r2SCAN+rVV10 run on vitreous Si2N2O, reaction Si-O + HF → Si-F + H-O of one molecule with one Si-O bond, at one 1.68 Å bond picked for a low product, with the attacked Si bonded to 3 O and 1 N, and the leaving O to 2 Si at an angle of 89° to the bond, before the molecule comes (remark: a learned potential made the glass) finished: Bader charge of the attacked Si = 3.18 e, Bader charge of the leaving O = -1.63 e
r2SCAN+rVV10 run on amorphous SiOCN with 11 at.% H (Si40O40N18C10H14 model), reaction Si-C + HF → Si-F + H-C of one molecule with one Si-C bond, at one 1.88 Å bond picked as typical, with the attacked Si bonded to 2 O, 1 N and 1 C, and the leaving C to 2 H and 2 Si at angles of 106°, 106° and 129° to the bond, with the molecule beside it, before it reacts (remark: the glass is a bond-switching model) finished: Bader charge of the attacked Si = 3.11 e, Bader charge of the leaving C = -1.50 e, Bader charge of the molecule's F = -0.80 e, Bader charge of the transferred H = 0.75 e